{"compound": "hydroxylated anatase TiO₂ (001) facet with 4.7 singly coordinated OH groups per nm²", "system": "adsorbed product of the step O-H* + InMe3 → O-InMe2* + CH4, surface coverage 0.78 nm⁻²", "method": "r2SCAN on r2SCAN+rVV10 geometries", "remark": "the real surface's full reconstruction is left out; the product may have lower forms", "adsorbate-induced vacuum level shift relative to the adsorbate-free surface [eV]": -0.29}
{"compound": "Al₃Ru₂", "space_group": "I4/mmm", "system": "site-exchange disorder, LRO parameter 0.00, ordered = 1, random = 0, no phonons, orientation-averaged", "method": "LDA + Kubo-Greenwood on PBEsol geometries", "remark": "not checked against measurements; run without spin, though such a defect may be magnetic; the lattice partly rebuilt itself on relaxing; a cell changed shape, which a film might not allow", "residual (zero-temperature) resistivity [μΩ-cm]": 210}
{"compound": "monoclinic HfO₂", "system": "Co interstitial, charge 0, spin 1/2, about C1 symmetry, nucleus: Hf with 7 O at 2.10 to 2.26 Å and 1 Co at 2.75 Å, 2.75 Å from the atom with the most spin", "method": "DD-PBE0 on HSE06 geometries", "Voronoi spin population of the atom [electrons]": -0.113}
{"compound": "α-cristobalite SiO2(101) with 4.9 F per nm²", "system": "etch step (*O)SiF3 + H(g) → *O• + SiHF3(g) (H• breaking the last Si-O back bond, from the Si side; once the site has reacted with 2 HF), 1.63 nm² cell", "method": "rev-vdW-DF2//r2SCAN+rVV10", "remark": "r2SCAN+rVV10 missed its lab check on barriers; semilocal DFT tends to lower or remove radicals' barriers", "reaction barrier with respect to the adsorbed reactant [eV]": 1.62, "relative energy of the transition state, with the separated reactants as zero [eV]": 1.58, "activation energy of the reverse reaction, measured from the adsorbed products [eV]": 0.27, "overall barrier including desorption (largest rise from any state to a later one) [eV]": 1.69}
{"compound": "As substituting for Si at the Σ3 (111)[1-10] symmetric tilt grain boundary in fluorite NiSi2", "system": "one solute atom per 0.88 nm²", "method": "RPBE", "remark": "not checked against measurements", "E_seg,min (from a substitutional site in bulk NiSi₂, negative if bound) [eV]": -0.86}
{"compound": "the midpoint of the slip by 1/6[11-2] on (111) in a random fcc Au0.917Pt0.083 alloy", "system": "without segregation", "method": "DFT-r2SCAN", "remark": "rough", "increase in separation across the fault, along the fault normal [angstrom]": 0.10}
{"compound": "reaction NbCp(CO)4* + H* → Nb(CO)4* + CpH* on Si-terminated NbSi2(10-12)", "method": "harmonic transition-state theory on r2SCAN+rVV10//rev-vdW-DF2", "remark": "the same calculation in rev-vdW-DF2 missed its lab check on barriers; the surface itself rearranges; the saddle is only one stage's, and another may be higher; the barrier may be far too high, as the path may not begin at the reactant's lowest pose; DFT didn't follow the whole path", "lg(k_rev/s⁻¹) at 300 °C, site-normalised, unit coverages": -9.4}
{"compound": "the reaction CHCHO* → CHCO* + H* on W(110)", "method": "RPBE//rev-vdW-DF2", "reaction barrier measured from the adsorbed reactant [eV]": 0.51}
{"compound": "NiSi", "space_group": "Pnma", "system": "randomly located hydrogen interstitial defects (H_i), defect-to-lattice-site ratio 12.0:100, frozen ions, orientationally averaged", "method": "r2SCAN + Kubo-Greenwood on PBEsol geometries", "remark": "not checked against measurements; over 15% unsure, as the sampled cells differ; the extrapolation to zero broadening is over 20% unsure", "residual (zero-temperature) resistivity [μΩ-cm]": 8.8, "concentration-normalised residual resistivity of the defects [μΩ cm per % of sites]": 0.73}
{"compound": "hawleyite (CdS)", "system": "O interstitial", "method": "DFT-HSE06", "remark": "a lower state may be missing; this method missed its lab check", "q_max (stable charge states) [e]": 1, "minimum stable charge q_min [e]": 0.00}
{"compound": "peroxide center from intrinsic hole trapping (q = +2) in amorphous indium-gallium-zinc oxide with a metal atom ratio of 2:3:1", "system": "on atoms within a few angstroms of one oxygen site at the valence band top, originally bonded to zinc at 1.92 and 1.94 Å and indium at 2.02 Å", "method": "DFT-r2SCAN", "remark": "a learned potential made the glass; not checked against measurements, and a related check on crystals missed; a single hole may be bound too weakly; one site in one model", "E_c − ε(+2/+1) [eV]": 1.70, "ε(+2/+1) − E_v [eV]": 0.00}
{"compound": "Al(C2H5)3F adsorbed on Al/Ir-terminated IrAl(110)", "method": "RPBE//rev-vdW-DF2", "remark": "the same calculation in rev-vdW-DF2 missed its lab check; a bond is so stretched that an adsorbate may be little more than its pieces", "formation energy (reference phases: Al(s), CH₄(g), HF(g), H₂(g)) [eV]": 3.77}
{"compound": "rutile-structured TiO₂ with 2 aluminum substituted for titanium and 1 missing oxygen atom per 8 formula units", "system": "lowest arrangement found, (110) film strained 50% of the way to the lattice of SnO2, space group P1, the ideal rutile cell's axes a ≤ b", "method": "DFT-PBEsol", "remark": "not checked against measurements; functionals disagree on whether it's polar; its symmetry isn't settled; undoped rutile TiO2 comes out much too soft; includes local shifts around the defects", "mean polar displacement Δ_Ti along a [angstrom]": 0.017, "polar displacement parallel to b averaged over titanium sites [angstrom]": 0.013, "mean polar displacement Δ_Ti along c [angstrom]": 0.170}
{"compound": "gas-phase electron–GeF(NH₂)₃ collision process yielding the Ge(NH₂)₃⁺ fragment ion, a neutral F atom and 2 free electrons", "method": "ωB97M-V//ωB97X-D3(BJ)", "remark": "not checked against measurements", "thermodynamic energy threshold E_thr at 0 K [eV]": 11.63}
{"compound": "single adatom of Cu on Mo(110) with one quarter of its top-layer sites taken by Bi", "method": "RPBE", "remark": "not checked against measurements; the added element's arrangement is assumed", "lowest hopping diffusion barrier [eV]": 0.612, "surface exchange barrier [eV]": 1.111}
{"compound": "unpassivated TiN(100) surface", "system": "reaction Ru(dmbd)(CO)3 → Ru(dmbd)(CO)2* + CO* (dissociative adsorption; dmbd = 2,3-dimethylbutadiene), 1.16 nm² surface cell", "method": "r2SCAN+rVV10", "remark": "this method missed its lab check on barriers; a further reaction gives a lower product", "activation energy of the reverse reaction [eV]": 0.28}
{"compound": "Ru_Mo in free-standing monolayer 2H-MoSe₂", "method": "r2SCAN+rVV10 with spin–orbit coupling", "remark": "such values missed their lab check", "ε(+2/+1) − E_v [eV]": -0.31, "E_c − ε(+2/+1) [eV]": 1.78, "CTL (+2/+1) w.r.t. vacuum [eV]": -5.79, "ε(+1/0) − E_v [eV]": 0.51, "E_c − ε(+1/0) [eV]": 0.96, "CTL (+1/0) w.r.t. vacuum [eV]": -4.97}
{"compound": "gaseous S(OMe)2", "system": "name: dimethoxosulfur", "method": "r2SCAN-D4//ωB97X-D3(BJ)", "remark": "not checked against measurements", "ionisation energy (vertical) [eV]": 8.49, "AIE [eV]": 7.94, "adiabatic electron affinity [eV]": 0.39, "vertical detachment energy of the anion [eV]": 2.30}
{"compound": "gas-phase ion-pair formation e⁻ + SiMe(OMe)3 → Si(OMe)3⁺ + CH3⁻ + e⁻", "method": "ωB97M-V//ωB97X-D3(BJ)", "remark": "not checked against measurements", "thermodynamic energy threshold E_thr at 0 K [eV]": 10.13}
{"compound": "Si(111) whose top-layer Si atoms each carry one H", "system": "etch step (*Si)GeBr3 → *SiBr + GeBr2(g) (GeBr2 leaving), 1.15 nm² surface cell", "method": "r2SCAN+rVV10", "length of the newly formed Si-Br bond in the product [angstrom]": 2.26}
{"compound": "H_i defect in amorphous In-Ga oxide, cation ratio In:Ga = 1:5", "system": "mean over 13 sites with 2 Ga around the hydroxyl's O", "method": "DFT-HSE06", "remark": "a learned potential made the glass; not checked against measurements", "minimum activation energy for a single proton jump to another O, charge state +1 [eV]": 0.75}
{"compound": "amorphous InGaZnO4 of low density (5.24 g/cm³)", "system": "In atom (with a share of the trapped electrons; neighbours O at 2.09, 2.17, 2.23 and 2.46 Å; nearest metal In at 2.96 Å; 2.99 Å from the defect) at interstitial H (charge -1; as a hydroxyl; nearest metals Ga at 2.5 Å, In at 2.6 Å, Zn at 2.8 Å, In at 3.0 Å and In at 3.1 Å)", "method": "DFT-r2SCAN", "remark": "not checked against measurements; a learned potential made the glass; metals trap two of the electrons, and in HSE06 such forms are almost never as stable as charge +1; without the cell's charged background, about 0.2 eV higher per unit of positive charge; with the core hole its sign may differ", "initial-state chemical shift of the In 1s binding energy from its mean in the defect-free film [eV]": 0.41, "In 1s BE shift (initial state only, same atom, defective minus pristine) [eV]": 0.74}
{"compound": "Cu", "space_group": "Fm3̄m", "system": "suspended 1.15 nm diameter [110]-oriented nanowire, 23 atoms per unit cell", "method": "DFT-r2SCAN", "remark": "not checked against measurements", "excess energy with respect to bulk at 0 K [eV atom⁻¹]": 0.437, "surface excess energy based on nominal area at 0 K [J/m2]": 1.76}
{"compound": "SiCl4 adsorbed on Si-terminated TiSi(210) (axes b < c < a)", "method": "rev-vdW-DF2", "remark": "this method missed its lab check on binding energies", "harmonic-oscillator adsorption free energy at 10 Pa, 200 °C [eV]": 0.62, "harmonic-oscillator adsorption free energy at 10 Pa, 300 °C [eV]": 0.85, "harmonic-oscillator adsorption free energy at 10 Pa, 400 °C [eV]": 1.08}